Relaxed structures from a DFT study of an O vacancy near the interface of nitrided SiO2 on 4H-SiC(11-20)

They can include metastable forms and reference structures, such as a clean host or a free molecule. Learned potentials proposed many of the starting structures, and made any amorphous part.

A periodic cell (C136H8N24O119Si214), relaxed in HSE06:
501
Lattice="10.6618 10.0772 0 -10.6618 10.0772 0 0.2082 1.0451 27.3764" pbc="T T T"
Si -8.03 10.249 0.616
Si 2.634 10.243 0.613
C -7.939 12.209 0.583
C 2.724 12.205 0.579
Si 0.95 2.883 0.657
Si -0.71 5.387 0.695
Si -4.464 7.815 0.729
Si 6.203 7.816 0.728
C -4.361 9.689 0.72
C 6.305 9.69 0.717
Si -2.651 10.482 0.743
Si 8.018 10.48 0.736
Si 0.95 12.958 0.654
Si -0.71 15.464 0.693
Si 4.592 5.285 0.803
Si 0.939 7.841 0.786
Si -4.4 12.93 0.806
Si 6.265 12.927 0.803
Si 4.59 15.358 0.797
Si 0.937 17.922 0.781
N -4.451 4.601 0.917
N 0.874 4.643 0.871
N -6.032 7.032 0.926
N 4.633 7.035 0.927
N -0.646 7.135 0.918
N -9.656 9.606 0.871
N 1.007 9.602 0.869
N -2.817 12.228 0.933
N 7.849 12.225 0.928
N -4.451 14.68 0.92
N 0.873 14.719 0.868
N -0.647 17.212 0.916
C 0.038 2.127 2.147
C -1.729 4.666 2.134
C -7.044 9.657 2.14
C 3.62 9.656 2.139
C 0.039 12.203 2.145
C -1.728 14.744 2.135
Si 0.075 0.238 2.186
Si -1.753 2.775 2.19
C 3.58 4.64 2.238
Si -3.499 5.282 2.212
Si 1.817 5.272 2.218
C -3.454 7.169 2.165
C 1.879 7.152 2.232
C 7.209 7.17 2.167
Si -7.014 7.749 2.22
Si -1.68 7.797 2.194
Si 3.65 7.75 2.221
C -1.7 9.699 2.167
C 8.963 9.699 2.166
Si -5.288 10.339 2.215
Si 0.075 10.314 2.184
Si 5.377 10.338 2.213
Si -7.082 12.821 2.218
Si 3.58 12.818 2.214
Si -1.753 12.853 2.191
C 3.579 14.715 2.233
Si 1.816 15.348 2.215
Si -3.497 15.36 2.215
C 1.877 17.229 2.227
Si -1.678 17.874 2.193
C -5.32 12.221 2.263
C 5.344 12.22 2.261
Si 0.915 2.75 3.732
Si -0.842 5.281 3.733
Si -4.363 7.796 3.741
Si 6.3 7.796 3.742
C -4.376 9.688 3.739
C 0.938 9.685 3.75
C 6.286 9.688 3.738
Si -7.945 10.293 3.72
Si -2.595 10.324 3.742
Si 2.718 10.293 3.718
Si 8.068 10.324 3.741
C -7.973 12.192 3.738
C 2.69 12.192 3.736
Si 0.916 12.827 3.731
Si -0.841 15.359 3.733
C 0.932 4.643 3.758
C -4.379 4.658 3.769
Si 4.494 5.273 3.774
C -6.144 7.173 3.776
C -0.83 7.182 3.759
C 4.52 7.173 3.777
Si 0.958 7.792 3.762
C -9.725 9.685 3.751
C -2.601 12.226 3.761
C 8.061 12.226 3.76
Si -4.393 12.842 3.774
Si 6.269 12.842 3.773
C -4.378 14.736 3.771
C 0.933 14.72 3.757
Si 4.493 15.349 3.771
C -0.83 17.259 3.759
Si 0.958 17.869 3.76
Si 0.057 0.237 5.289
C 0.046 2.131 5.282
Si -1.726 2.759 5.296
C -1.726 4.649 5.278
C 3.601 4.638 5.298
Si -3.5 5.281 5.296
Si 1.825 5.271 5.291
C -3.487 7.175 5.282
C 1.842 7.168 5.293
C 7.176 7.176 5.283
Si -7.043 7.794 5.297
Si -1.713 7.798 5.291
Si 3.62 7.795 5.297
C -7.05 9.684 5.271
C -1.719 9.687 5.282
C 3.612 9.684 5.27
C 8.943 9.687 5.283
Si -5.271 10.314 5.278
Si 0.058 10.315 5.288
Si 5.392 10.314 5.278
C -5.285 12.209 5.295
C 0.046 12.208 5.281
C 5.377 12.209 5.295
Si -7.066 12.825 5.282
Si -1.726 12.837 5.296
Si 3.596 12.825 5.28
C -1.725 14.726 5.279
C 3.601 14.715 5.296
Si 1.825 15.348 5.29
Si -3.499 15.359 5.297
C 1.842 17.245 5.292
Si -1.713 17.876 5.292
Si 0.936 2.754 6.819
C -4.392 4.647 6.829
C 0.938 4.643 6.826
Si -0.835 5.278 6.818
Si 4.494 5.274 6.829
C -6.159 7.17 6.832
C -0.826 7.172 6.822
C 4.504 7.171 6.832
Si -4.384 7.797 6.815
Si 0.949 7.794 6.822
Si 6.279 7.797 6.816
C -9.717 9.683 6.83
C -4.387 9.685 6.815
C 0.945 9.683 6.829
C 6.275 9.685 6.817
Si -7.943 10.314 6.817
Si -2.611 10.318 6.819
Si 2.719 10.314 6.816
Si 8.051 10.318 6.821
C -7.95 12.207 6.824
C -2.618 12.212 6.83
C 2.712 12.207 6.823
C 8.043 12.212 6.831
Si -4.395 12.836 6.826
Si 0.937 12.832 6.819
Si 6.266 12.836 6.827
C -4.391 14.725 6.829
C 0.938 14.72 6.826
Si -0.834 15.356 6.819
Si 4.493 15.351 6.828
C -0.826 17.249 6.824
Si 0.949 17.871 6.823
C -3.492 7.172 8.345
C 1.839 7.17 8.35
C 7.17 7.173 8.347
Si -5.278 10.318 8.348
C 0.047 2.13 8.357
Si -1.729 2.755 8.367
C -1.727 4.644 8.355
C 3.602 4.645 8.362
Si -3.501 5.279 8.358
Si 1.827 5.275 8.357
Si -7.05 7.796 8.365
Si -1.718 7.795 8.352
Si 3.613 7.796 8.363
C -7.055 9.686 8.359
C -1.72 9.684 8.356
C 3.607 9.686 8.358
C 8.941 9.684 8.358
Si 0.055 10.315 8.369
Si 5.384 10.318 8.35
C -5.287 12.211 8.353
C 0.047 12.207 8.356
C 5.376 12.211 8.355
Si -7.062 12.833 8.365
Si -1.728 12.833 8.366
Si 3.6 12.833 8.364
C -1.726 14.722 8.357
C 3.602 14.722 8.361
Si -3.5 15.357 8.358
Si 1.827 15.352 8.358
C 1.838 17.247 8.353
Si -1.717 17.872 8.355
Si 0.055 20.391 8.371
Si 0.928 2.75 9.897
C -4.394 4.648 9.892
C 0.934 4.639 9.889
Si -0.842 5.271 9.893
Si 4.495 5.278 9.892
C -6.154 7.175 9.901
C -0.824 7.167 9.88
C 4.509 7.175 9.899
Si -4.379 7.797 9.878
Si 0.953 7.792 9.881
Si 6.285 7.798 9.881
C -9.717 9.681 9.919
C -4.386 9.685 9.875
C 0.945 9.682 9.917
C 6.276 9.686 9.88
Si -7.942 10.313 9.905
Si -2.61 10.316 9.892
Si 2.72 10.313 9.904
Si 8.053 10.316 9.896
C -7.955 12.208 9.91
C -2.624 12.21 9.903
C 2.707 12.209 9.909
C 8.038 12.209 9.906
Si -4.4 12.838 9.882
Si 0.929 12.828 9.897
Si 6.261 12.837 9.887
C -4.393 14.726 9.89
C 0.934 14.717 9.891
Si -0.841 15.35 9.896
Si 4.494 15.355 9.893
C -0.824 17.245 9.885
Si 0.953 17.868 9.886
C 0.038 2.125 11.431
C -1.743 4.636 11.435
C 3.612 4.653 11.427
Si -3.516 5.281 11.427
Si 1.828 5.265 11.416
C -3.486 7.178 11.403
C 1.848 7.172 11.398
C 7.176 7.18 11.408
Si -7.034 7.795 11.444
Si -1.701 7.796 11.41
Si 3.628 7.796 11.439
C -7.052 9.693 11.45
C -1.724 9.688 11.43
C 3.609 9.692 11.449
C 8.938 9.689 11.436
Si -5.266 10.32 11.405
Si 5.396 10.32 11.411
C -5.285 12.22 11.409
C 0.037 12.202 11.429
C 5.376 12.221 11.416
C -1.744 14.715 11.438
C 3.611 14.73 11.427
Si 1.825 15.341 11.422
Si -3.515 15.361 11.426
C 1.847 17.248 11.406
Si -1.699 17.874 11.417
Si -1.746 2.742 11.454
Si 0.052 10.306 11.467
Si -7.073 12.838 11.45
Si -1.746 12.82 11.452
Si 3.586 12.837 11.45
Si 0.054 20.382 11.47
Si -0.823 5.281 12.942
C -0.777 7.167 12.934
Si 0.988 7.787 12.947
C -4.367 9.688 12.942
C -0.777 17.244 12.945
Si 0.886 2.717 12.996
C 0.925 4.62 12.957
Si 4.477 5.289 12.98
C -6.109 7.167 13.007
C 4.551 7.17 13.002
Si -4.343 7.792 12.959
Si 6.317 7.794 12.965
C 6.293 9.69 12.953
Si -7.955 10.334 12.997
Si -2.591 10.296 12.996
Si 2.702 10.331 12.994
Si 8.071 10.296 13.003
C -7.997 12.221 13.037
C -2.645 12.201 13.024
C 2.658 12.215 13.029
C 8.013 12.201 13.03
Si -4.412 12.843 12.956
Si 0.882 12.793 12.997
Si 6.243 12.842 12.969
C -4.403 14.734 12.992
C 0.917 14.698 12.964
C 6.26 14.733 13
Si -0.833 15.358 12.952
Si 4.474 15.361 12.985
Si 0.994 17.863 12.96
C 0.946 9.675 13.067
C 0.95 19.753 13.069
N 2.001 7.099 14.203
N -5.434 12.212 14.228
N 5.213 12.211 14.243
N 2.014 17.178 14.219
N -0.095 2.004 14.302
N 3.491 4.635 14.307
N -3.336 7.133 14.253
N -1.651 9.576 14.33
N 9.011 9.576 14.337
N -0.098 12.08 14.305
N 3.48 14.696 14.293
N -3.345 17.208 14.264
Si -3.423 5.377 14.443
Si 1.872 5.369 14.383
Si -1.726 7.815 14.409
Si 5.339 10.45 14.37
Si -5.312 10.452 14.36
Si 1.873 15.446 14.39
Si -1.732 17.89 14.419
Si -1.673 2.767 14.519
C -1.666 4.67 14.531
Si -7.075 7.816 14.471
Si 3.57 7.809 14.456
C -7.01 9.683 14.472
C 3.643 9.674 14.473
Si -1.679 12.84 14.521
Si 3.633 12.946 14.457
Si -7.005 12.957 14.454
C -1.688 14.745 14.545
Si -3.455 15.449 14.458
Si -0.068 10.331 14.555
Si -0.064 20.41 14.553
H -7.516 10.041 15.377
H 3.129 10.031 15.374
O -4.323 10.112 15.58
O 6.307 10.11 15.607
O 0.914 5.16 15.702
O -1.013 7.118 15.714
O -4.332 15.003 15.745
O 0.905 15.236 15.703
O -1.023 17.192 15.727
O -4.216 4.921 15.773
H -2.255 12.335 15.785
H 8.415 12.351 15.789
Si -0.682 5.512 15.894
O -6.501 7.309 15.904
O 4.098 7.252 15.889
Si -0.691 15.585 15.901
O 3.131 12.593 15.983
O -7.431 12.663 16.008
O 0.44 9.924 16.08
O 0.457 20.013 16.07
O 4.134 14.741 17.101
Si 6.368 9.937 17.181
Si -4.244 9.953 17.155
Si -5.098 14.908 17.16
Si 5.721 15.083 17.193
O -1.108 5.1 17.398
Si 4.534 7.488 17.422
Si -6.026 7.555 17.425
Si 3.299 13.394 17.401
Si -7.077 13.508 17.38
O -1.115 15.165 17.401
O 5.181 8.945 17.616
O -5.503 9.067 17.617
O -2.868 9.261 17.568
O 7.794 9.35 17.59
Si 0.519 10 17.715
Si 0.618 20.15 17.695
O 5.561 6.314 17.804
O -4.833 6.511 17.751
O -4.181 11.395 17.817
O 6.286 11.375 17.857
O 0.692 1.568 18.016
O 2.161 3.761 18.098
O 0.332 11.539 18.137
O 1.861 13.648 18.059
O -4.184 13.989 18.142
O -8.683 9.399 18.247
O 6.389 13.998 18.174
O 1.951 9.517 18.296
O 3.28 7.338 18.423
O -6.35 12.554 18.503
O 4.163 12.594 18.518
O 3.442 17.389 18.481
O -0.571 9.132 18.552
O -0.552 19.453 18.582
Si -4.744 12.588 18.706
Si 5.769 12.611 18.72
Si 1.171 2.787 18.948
Si -0.728 5.053 18.965
Si -2.124 9.235 18.997
Si 8.553 9.382 19.01
Si 0.901 12.757 19.012
Si -0.799 15.136 18.98
O 0.442 6.125 19.305
Si -7.899 8.497 19.341
Si 2.709 8.535 19.342
O 0.436 16.135 19.323
O -0.17 3.592 19.352
O -0.375 13.646 19.435
O -2.759 7.964 19.761
O -2.69 18.182 19.809
O -1.986 5.449 19.92
O 8.229 10.677 19.93
O -2.05 15.63 19.887
O 3.974 9.253 20.041
O -2.373 10.527 19.953
O -6.709 9.312 20.064
O -4.265 12.412 20.218
O 6.253 12.452 20.237
O -8.734 12.323 20.266
O 1.757 12.271 20.289
O 1.758 7.972 20.527
O 1.805 17.981 20.504
Si -2.222 6.829 20.763
Si 0.649 6.829 20.751
Si 0.68 16.863 20.752
Si -2.202 16.99 20.769
Si -3.41 11.262 20.965
Si 7.17 11.334 20.966
O -0.781 7.41 21.251
O -0.731 17.482 21.258
O -4.498 10.152 21.447
O 6.127 10.179 21.448
Si -6.082 9.785 21.47
Si 4.555 9.77 21.453
Si 2.326 11.913 21.742
Si -8.252 11.955 21.745
O -6.883 11.125 21.843
O 3.701 11.091 21.771
O 1.023 5.732 21.889
O 1.055 15.783 21.903
O -3.209 6.602 22.011
O -3.185 16.739 22.018
O -2.569 12.03 22.123
O 8.028 12.076 22.122
O -6.338 8.598 22.535
O 4.316 8.598 22.537
O -9.449 11.108 22.454
O 1.163 11.058 22.485
O 2.677 13.221 22.634
O -7.94 13.269 22.64
O -0.988 4.138 22.667
O -0.951 14.186 22.661
O -3.625 14.316 22.908
Si -2.317 13.356 23.031
O 6.992 14.307 22.971
Si -2.344 3.296 23.054
Si 0.184 5.174 23.163
Si 0.205 15.231 23.171
Si -3.823 5.81 23.297
Si -3.8 15.892 23.27
O 5.325 6.322 23.54
O -5.354 6.326 23.564
Si -5.72 7.901 23.847
Si 4.946 7.892 23.841
O -0.464 6.38 23.994
Si -9.621 10.882 24.048
O -0.456 16.435 23.993
O -4.266 8.541 24.075
O 6.392 8.543 24.079
Si 1.02 10.853 24.08
Si 2.345 3.417 24.193
O 1.226 4.561 24.221
Si 2.34 13.462 24.197
O 1.239 14.622 24.24
O 10.154 10.756 24.424
O -8.75 9.62 24.517
O 1.899 9.594 24.537
O -0.527 10.739 24.458
O -2.092 12.869 24.565
O 8.58 12.868 24.575
O -2.952 16.069 24.648
O -2.958 6.009 24.66
O 1.658 12.14 24.823
O -8.996 12.165 24.807
O -3.102 10.528 25.032
O 7.582 10.52 25.018
Si -1.554 6.674 25.126
O -6.664 8.247 25.129
O 3.998 8.228 25.125
O -1.771 8.271 25.068
O -7.052 13.846 25.114
O 3.617 13.813 25.105
Si -1.55 16.737 25.119
O -1.768 18.334 25.054
Si -3.228 8.941 25.216
Si 7.442 8.935 25.21
Si -1.774 11.424 25.203
Si 8.907 11.418 25.195
Si -7.822 9.195 25.767
Si 2.845 9.175 25.775
O -1.121 6.135 26.59
O -3.753 8.409 26.639
O 6.921 8.41 26.639
O -7.278 10.502 26.625
O 3.388 10.488 26.627
Si -6.616 14.077 26.645
Si 4.048 14.067 26.637
O -1.123 16.208 26.589
H 0.421 3.62 26.795
O 1.888 8.373 26.805
O -1.505 11.417 26.79
O 9.169 11.405 26.784
H 0.419 13.695 26.794
O 1.878 18.468 26.791
O 4.116 5.624 26.873
O 5.597 13.548 26.852
O -5.068 13.554 26.855
O 4.117 15.692 26.865
H -4.692 11.08 27.206
H 5.973 11.079 27.203
